Task: estimate the r2SCAN+rVV10 result for NaLi₂IrCl₈ (P1̄).
Answer: nearest neighbours (Ir–Cl) 2.28 Å, nearest neighbours (Li–Cl) 2.30 Å and nearest neighbours (Na–Cl) 2.65 Å

Task: estimate the DFT-r2SCAN result for V6BC3 (P21/m).
Answer: nearest neighbours (V–C) 1.99 Å and nearest neighbours (V–B) 2.17 Å

Q: What does DFT-r2SCAN give for Yb₂RuB₆ (Pbam)?
A: The nearest neighbours (B–B) is 1.72 Å, the nearest neighbours (Ru–B) is 2.32 Å and the nearest neighbours (Yb–B) is 2.55 Å.

Q: What does DFT-r2SCAN give for K₃(B₁₂H₁₂)Cl (R3̄m)?
A: The nearest neighbours (B–H) is 1.19 Å, the nearest neighbours (K–H) is 2.85 Å and the nearest neighbours (H–Cl) is 3.13 Å.

Q: What does DFT-r2SCAN give for La₄PtO₇ (C2/m)?
A: The nearest neighbours (Pt–O) is 2.03 Å and the nearest neighbours (La–O) is 2.30 Å.

Task: estimate the DFT-r2SCAN result for Mn₄Se₃S₂ (C2/m).
Answer: nearest neighbours (Mn–S) 2.41 Å and nearest neighbours (Mn–Se) 2.61 Å

Q: What does DFT-r2SCAN give for HfZrTi (P6₃/mmc)?
A: The nearest neighbours (Zr–Ti) is 2.81 Å and the nearest neighbours (Hf–Hf) is 3.05 Å.

Q: What does DFT-r2SCAN give for MoPd₉Cu₂ (P4/mmm)?
A: The nearest neighbours (Pd–Cu) is 2.69 Å, the nearest neighbours (Mo–Pd) is 2.72 Å and the nearest neighbours (Pd–Pd) is 2.72 Å.

Q: What does DFT-r2SCAN give for TiPd₄Pt₃ (Immm)?
A: The nearest neighbours (Pt–Pt) is 2.70 Å, the nearest neighbours (Ti–Pd) is 2.72 Å, the nearest neighbours (Ti–Pt) is 2.72 Å and the nearest neighbours (Pd–Pd) is 2.77 Å.

Task: estimate the DFT-r2SCAN result for YbRh₃C (Pm3̄m).
Answer: nearest neighbours (Rh–C) 2.07 Å and nearest neighbours (Yb–Rh) 2.92 Å

Q: What does DFT-r2SCAN give for Sr₃Ga₃Si (C2/m)?
A: The nearest neighbours (Ga–Si) is 2.60 Å, the nearest neighbours (Ga–Ga) is 2.76 Å, the nearest neighbours (Sr–Si) is 3.24 Å and the nearest neighbours (Sr–Ga) is 3.25 Å.

Q: What does DFT-r2SCAN give for MnFe₃ (P6₃/mmc)?
A: The nearest neighbours (Fe–Fe) is 2.43 Å and the nearest neighbours (Mn–Fe) is 2.56 Å.

Q: What does DFT-r2SCAN give for Fe3Co (P21/m)?
A: The nearest neighbours (Fe–Co) is 2.43 Å and the nearest neighbours (Fe–Fe) is 2.46 Å.

Q: What does r2SCAN+rVV10 give for C₆H₁₄Cl₂Na₂O₉S₂ (C2/c)?
A: The nearest neighbours (H–O) is 0.97 Å, the nearest neighbours (H–C) is 1.09 Å, the nearest neighbours (O–S) is 1.46 Å, the nearest neighbours (C–Cl) is 1.80 Å and the nearest neighbours (Na–O) is 2.27 Å.

Task: estimate the DFT-r2SCAN result for PbRhPuO₆ (P3̄1c).
Answer: nearest neighbours (Rh–O) 2.02 Å, nearest neighbours (Pu–O) 2.03 Å and nearest neighbours (Pb–O) 2.50 Å

Q: What does DFT-r2SCAN give for Y₂Ni₃Zn (Fmmm)?
A: The nearest neighbours (Ni–Ni) is 2.31 Å, the nearest neighbours (Ni–Zn) is 2.38 Å, the nearest neighbours (Y–Ni) is 2.96 Å and the nearest neighbours (Y–Zn) is 2.99 Å.

Q: What does r2SCAN+rVV10 give for (SeBr3)(IBr2) (P-1)?
A: The nearest neighbours (Se–Br) is 2.34 Å and the nearest neighbours (I–Br) is 2.71 Å.

Task: estimate the DFT-r2SCAN result for Ba₃In₂Ge₃ (Cmcm).
Answer: nearest neighbours (In–Ge) 2.80 Å and nearest neighbours (Ba–Ge) 3.25 Å

Q: What does DFT-r2SCAN give for Ra2CrH6 (Fm-3m)?
A: The nearest neighbours (Cr–H) is 1.78 Å and the nearest neighbours (Ra–H) is 2.94 Å.

Task: estimate the DFT-r2SCAN result for Y₂IrPdGa₄ (Amm2).
Answer: nearest neighbours (Ga–Ga) 2.58 Å, nearest neighbours (Ir–Ga) 2.61 Å, nearest neighbours (Pd–Ga) 2.62 Å, nearest neighbours (Y–Ir) 2.92 Å and nearest neighbours (Y–Pd) 2.92 Å

Task: estimate the DFT-r2SCAN result for Rb₃CaCu₂F₉ (P3̄m1).
Answer: nearest neighbours (Cu–F) 2.02 Å, nearest neighbours (Ca–F) 2.22 Å and nearest neighbours (Rb–F) 2.93 Å

Task: estimate the DFT-r2SCAN result for CaPtSi₂ (Cmcm).
Answer: nearest neighbours (Si–Si) 2.35 Å, nearest neighbours (Pt–Si) 2.39 Å and nearest neighbours (Ca–Si) 2.96 Å

Q: What does r2SCAN+rVV10 give for RbGaPaCl₆ (P3̄1c)?
A: The nearest neighbours (Pa–Cl) is 2.65 Å, the nearest neighbours (Ga–Cl) is 3.03 Å and the nearest neighbours (Rb–Cl) is 3.26 Å.

Task: estimate the DFT-r2SCAN result for Y₂ZrRhPt₂Zn₃ (Amm2).
Answer: nearest neighbours (Rh–Zn) 2.58 Å, nearest neighbours (Zr–Rh) 2.61 Å, nearest neighbours (Pt–Zn) 2.66 Å and nearest neighbours (Y–Pt) 2.94 Å

Task: estimate the DFT-r2SCAN result for ZrTi₂Ru (P4/mmm).
Answer: nearest neighbours (Ti–Ru) 2.65 Å and nearest neighbours (Zr–Ti) 3.01 Å

Task: estimate the DFT-r2SCAN result for KAcW2O8 (C2/m).
Answer: nearest neighbours (W–O) 1.77 Å, nearest neighbours (Ac–O) 2.55 Å and nearest neighbours (K–O) 2.61 Å

Q: What does DFT-r2SCAN give for Nb₃Ge (P4₂/n)?
A: The nearest neighbours (Nb–Ge) is 2.61 Å and the nearest neighbours (Nb–Nb) is 2.63 Å.

Task: estimate the DFT-r2SCAN result for Sc₆Pd₂Zn (Immm).
Answer: nearest neighbours (Sc–Pd) 2.61 Å and nearest neighbours (Sc–Zn) 2.86 Å

Q: What does DFT-r2SCAN give for Au₆In (P4/mmm)?
A: The nearest neighbours (Au–Au) is 2.81 Å and the nearest neighbours (Au–In) is 2.86 Å.

Task: estimate the r2SCAN+U result for brackebuschite (Pb₂MnV₂O₈(OH)).
Answer: nearest neighbours (O–H) 1.00 Å, nearest neighbours (V–O) 1.66 Å, nearest neighbours (Mn–O) 1.91 Å and nearest neighbours (Pb–O) 2.47 Å

Task: estimate the DFT-r2SCAN result for SrAu₄Sn (C2/m).
Answer: nearest neighbours (Au–Au) 2.76 Å, nearest neighbours (Au–Sn) 2.76 Å and nearest neighbours (Sr–Au) 3.30 Å

Q: What does r2SCAN+U give for MnFe2Sb2(PO4)6 (R-3)?
A: The nearest neighbours (P–O) is 1.50 Å, the nearest neighbours (Fe–O) is 1.94 Å, the nearest neighbours (Sb–O) is 1.95 Å and the nearest neighbours (Mn–O) is 2.31 Å.